{"formula": "zirconium titanium silicide (ZrTiSi4)", "sg": "Amm2", "case": "(0 1 0) surface, film thickness 7.2 Å", "xc": "PET-OMat-S (machine-learned potential)", "surface energy per unit area [J/m^2]": 1.81}
{"formula": "Cs2Te (cesium telluride)", "sg": "Pnma", "case": "(1 1 0) surface, film thickness 9.7 Å", "xc": "PET-OMAD-S (machine-learned potential)", "surface energy per unit area [J/m^2]": 0.15}
{"formula": "TiAl", "sg": "P-3m1", "case": "(10-10) surface, 10.2 Å film", "xc": "LDA", "remark": "doubtful: it includes the strain energy of another functional's geometry", "surface energy per unit area [J/m^2]": 1.68}
{"formula": "cuprite (cuprous oxide)", "case": "(1 1 1) surface, film thickness 7.2 Å", "xc": "r²SCAN", "surface energy per unit area [J/m^2]": 0.99}
{"formula": "PtNiGeSi(0 1 0) surface", "sg": "P21/m", "case": "film thickness 3.5 Å", "xc": "GGA-PBEsol", "surface energy per unit area [J/m^2]": 1.32}
{"formula": "LiMnAs", "sg": "P4/nmm", "case": "(100) surface, 5.7 Å film", "xc": "r²SCAN", "remark": "not the ground state; doubtful: it includes the strain energy of another functional's geometry", "surface energy per unit area [J/m^2]": 0.56}
{"formula": "intermetallic RhCuAl4(1 0 0) surface", "sg": "I422", "case": "film thickness 12.0 Å", "xc": "PET-MAD-S 1.6 (machine-learned potential)", "surface energy per unit area [J/m^2]": 1.67}
{"formula": "beryllium zinc selenide (BeZn4Se5)", "sg": "I-4m2", "case": "(1 0 0) surface, film thickness 7.9 Å", "xc": "GGA-PBE", "surface energy per unit area [J/m^2]": 0.32}
{"formula": "PdSe2 (palladium diselenide)", "sg": "Pa-3", "case": "(1 1 0) surface, film thickness 9.0 Å", "xc": "GGA-PBEsol", "surface energy per unit area [J/m^2]": 0.67}
{"formula": "PtNiSi2", "sg": "Pmc21", "case": "(010) surface, 5.9 Å film", "xc": "GGA-PBE", "surface energy per unit area [J/m^2]": 1.93}
{"formula": "eta-AuSn4(1 1 0) surface", "sg": "Ccce", "case": "film thickness 11.5 Å", "xc": "SevenNet-0 (machine-learned potential)", "surface energy per unit area [J/m^2]": 0.22}
{"formula": "rock salt lanthanum monoselenide(0 0 1) surface", "case": "film thickness 15.3 Å", "xc": "GGA-PBE", "surface energy per unit area [J/m^2]": 0.45}